First-principles data

formula  space group  theory  result  experimental value
PbBi$_6$Te$_{10}$  R-3m  r2SCAN+rVV10  D$_{calc}$ 7.66 g/cm³; energy above the lowest-energy combination of other phases -1 meV/atom; cohesive energy 2.85 eV per atom  -
Sr$_3$Cu$_8$Sn$_4$  P6$_3$mc  r²SCAN  D$_{calc}$ 7.03 g/cm³; energy above the lowest-energy combination of other phases 54 meV/atom; cohesive energy 3.59 eV per atom; density of states at the Fermi energy 0.36 per eV per atom  -
ordered AuGaTe$_{1.5}$Se$_{0.5}$  C2  r2SCAN+rVV10  D$_{calc}$ 7.33 g/cm³; energy above the lowest-energy combination of other phases 81 meV/atom; cohesive energy 3.23 eV per atom  -
anti-Ruddlesden–Popper Ca$_4$Bi$_2$O  -  r²SCAN  D$_{calc}$ 5.34 g/cm³; energy above the lowest-energy combination of other phases -59 meV/atom; cohesive energy 3.98 eV per atom  -
LaPtGa  Pnma  r²SCAN  D$_{calc}$ 10.35 g/cm³; energy above the lowest-energy combination of other phases -20 meV/atom; cohesive energy 5.27 eV per atom; density of states at the Fermi energy 0.50 per eV per atom  -
HoRh$_3$B$_2$  P6/mmm  r²SCAN  D$_{calc}$ 10.56 g/cm³; energy above the lowest-energy combination of other phases -4 meV/atom; density of states at the Fermi energy 0.35 per eV per atom  -
pyrite-type PtBi$_2$  -  r2SCAN+rVV10  D$_{calc}$ 13.34 g/cm³; energy above the lowest-energy combination of other phases 7 meV/atom; cohesive energy 4.01 eV per atom; density of states at the Fermi energy 0.27 per eV per atom  density = 13.526 g/cm³ (pyrite, 298 K)
BaCaSn  Pnma  r²SCAN  D$_{calc}$ 4.30 g/cm³; energy above the lowest-energy combination of other phases -58 meV/atom; cohesive energy 3.27 eV per atom  -
Y$_2$PtGa  P2$_1$/m  r²SCAN  D$_{calc}$ 8.02 g/cm³; energy above the lowest-energy combination of other phases 28 meV/atom; cohesive energy 5.22 eV per atom; density of states at the Fermi energy 0.69 per eV per atom  -
ZrNbAg  P4/nmm  r²SCAN  D$_{calc}$ 8.41 g/cm³; energy above the lowest-energy combination of other phases 8 meV/atom; cohesive energy 5.07 eV per atom; density of states at the Fermi energy 0.83 per eV per atom  -
Sr$_7$Cu$_{16}$VSi$_8$Se$_{32}$  P1  r2SCANh  D$_{calc}$ 4.92 g/cm³; energy above the lowest-energy combination of other phases 52 meV/atom  -
LuOI  P4/nmm  optB86b-vdW  D$_{calc}$ 7.76 g/cm³; energy above the lowest-energy combination of other phases -86 meV/atom  -
TiTa3Nb6  P21/m  r²SCAN  D$_{calc}$ 10.63 g/cm³; energy above the lowest-energy combination of other phases 24 meV/atom; cohesive energy 6.69 eV per atom; density of states at the Fermi energy 1.36 per eV per atom  -
CaNi$_2$F$_6$  Pbcn  r²SCAN  D$_{calc}$ 4.21 g/cm³; energy above the lowest-energy combination of other phases 28 meV/atom; cohesive energy 4.74 eV per atom  -
SrAuGa  Imm2  r2SCAN+rVV10  D$_{calc}$ 8.38 g/cm³; energy above the lowest-energy combination of other phases -25 meV/atom; cohesive energy 3.64 eV per atom; density of states at the Fermi energy 0.51 per eV per atom  -
EuNiSi$_3$  I4mm  r²SCAN  D$_{calc}$ 6.02 g/cm³; energy above the lowest-energy combination of other phases -17 meV/atom; cohesive energy 4.74 eV per atom; density of states at the Fermi energy 0.40 per eV per atom  -
Mg$_3$TiO$_4$  Pm-3m  r²SCAN  D$_{calc}$ 3.98 g/cm³; energy above the lowest-energy combination of other phases 183 meV/atom; cohesive energy 5.40 eV per atom; density of states at the Fermi energy 0.14 per eV per atom  -
Sc$_6$MgIr$_5$  Immm  r²SCAN  D$_{calc}$ 10.14 g/cm³; energy above the lowest-energy combination of other phases 15 meV/atom; cohesive energy 6.09 eV per atom  -
BaGaN  C2/m  HSE  D$_{calc}$ 5.13 g/cm³; energy above the lowest-energy combination of other phases 56 meV/atom  -
anti-Th3P4-type La$_4$Bi$_3$  -  r2SCAN+rVV10  D$_{calc}$ 8.19 g/cm³; energy above the lowest-energy combination of other phases 17 meV/atom; cohesive energy 4.64 eV per atom; density of states at the Fermi energy 0.68 per eV per atom  -
Cd$_8$Zn$_8$OSe$_7$S$_8$  P1  r²SCAN  D$_{calc}$ 5.06 g/cm³; energy above the lowest-energy combination of other phases 92 meV/atom; cohesive energy 2.83 eV per atom  -
Pd$_2$ZnSi  P2$_1$  r²SCAN  D$_{calc}$ 9.07 g/cm³; energy above the lowest-energy combination of other phases 0 meV/atom; cohesive energy 4.14 eV per atom; density of states at the Fermi energy 0.24 per eV per atom  -
Ca$_2$Au$_4$Zn$_3$  Cmcm  r²SCAN  D$_{calc}$ 10.48 g/cm³; energy above the lowest-energy combination of other phases 49 meV/atom; cohesive energy 3.00 eV per atom; density of states at the Fermi energy 0.37 per eV per atom  -
Sb2TeSe5  Cmcm  r2SCAN+rVV10  D$_{calc}$ 5.01 g/cm³; energy above the lowest-energy combination of other phases 125 meV/atom; cohesive energy 2.76 eV per atom; density of states at the Fermi energy 0.16 per eV per atom  -
ordered Rb$_{0.5}$K$_{1.5}$TeO$_3$  P-3  r²SCAN  D$_{calc}$ 3.63 g/cm³; energy above the lowest-energy combination of other phases 5 meV/atom; cohesive energy 3.70 eV per atom  -
Y$_4$CoGa$_{12}$  Im-3m  revTPSS  D$_{calc}$ 6.88 g/cm³; density of states at the Fermi energy 0.29 per eV per atom  -
BiTa$_3$O$_9$  P2$_1$/m  r2SCAN+rVV10  D$_{calc}$ 8.98 g/cm³; energy above the lowest-energy combination of other phases 11 meV/atom; cohesive energy 6.92 eV per atom  -
Ti$_8$C$_2$N$_3$  C2/m  GGA-PBEsol  D$_{calc}$ 4.95 g/cm³; energy above the lowest-energy combination of other phases 26 meV/atom; density of states at the Fermi energy 0.50 per eV per atom  -
FeB-type HfSi  Pnma  r²SCAN  D$_{calc}$ 10.13 g/cm³; energy above the lowest-energy combination of other phases -84 meV/atom; cohesive energy 6.37 eV per atom; density of states at the Fermi energy 0.19 per eV per atom  density = 10.27 g/cm³ (FeB type)
Sr$_2$CaF$_6$  P-3m1  r2SCAN+rVV10  D$_{calc}$ 4.03 g/cm³; energy above the lowest-energy combination of other phases 12 meV/atom; cohesive energy 5.54 eV per atom  -
Cu2CdSnSe3S  Cm  r²SCAN  D$_{calc}$ 5.50 g/cm³; energy above the lowest-energy combination of other phases 13 meV/atom; cohesive energy 3.30 eV per atom  -
HfIr  P21/m  r²SCAN  D$_{calc}$ 17.45 g/cm³; energy above the lowest-energy combination of other phases 50 meV/atom; cohesive energy 7.75 eV per atom; density of states at the Fermi energy 0.42 per eV per atom  -